First-principles data

| Formula | Space group | System | Theory | Theoretical band gap [eV] |
|---|---|---|---|---|
| HfTiNbPd | P4mm | - | GGA-PBEsol | 0.00 |
| Ge$_3$Se$_4$ (110) surface | C2/m, #12 | t$_{film}$ = 14.3 Å | OFR2 | 0.00 |
| NbRb$_3$Se$_2$Te$_2$ | Fmm2, #42 | - | DFT-LDA | 1.33 |
| Al$_6$AuPd$_5$ | P2/m, #10 | - | HSE | 0.00 |
| calcium nitride fluoride (001) surface | Fd-3m, #227 | t$_{film}$ = 4.9 Å | GGA-PBEsol | 1.18 |
| Ga$_2$In$_2$BAs$_5$ (100) surface | I-4m2, #119 | t$_{film}$ = 4.0 Å | r2SCAN+D3(BJ) | 0.78 |
| In8Se | - | (100) film, about 11 Å thick | HSE | 0.00 |
| BiSbSSe2 | Pm | - | vdW-DF-cx | 0.28 |
| V$_2$Sc (101) surface | I4/mmm, #139 | t$_{film}$ = 9.0 Å | GGA-PBEsol | 0.00 |
| CdMgS$_2$ | R3m, #160 | - | HISS | 3.26 |
| Ta10Ge7 | P-31m | - | r2SCAN-L | 0.00 |
| GaAlAg$_2$S$_4$ | C2, #5 | - | sX-LDA | 2.49 |